Computed values

## SrSi₆N₈ (Imm2)
the RPA on formation and cohesion (on r2SCAN's orbitals) results
atomisation energy per atom within the random phase approximation (RPA): 5.65 eV/atom
RPA energy of formation ΔEf: -1.22 eV/atom

## Sr2CoRuO6 (C2/m)
the RPA on formation and cohesion (on r2SCAN's orbitals) results
atomisation energy per atom within the random phase approximation (RPA): 4.85 eV/atom

## BiInO₄ (Cmmm)
the RPA on formation and cohesion (on r2SCAN's orbitals) results
atomisation energy per atom within the random phase approximation (RPA): 3.76 eV/atom

## C15b HfNi₅
the RPA on formation and cohesion (on r2SCAN's orbitals) results
atomisation energy per atom within the random phase approximation (RPA): 4.90 eV/atom
RPA energy of formation ΔEf: -0.292 eV/atom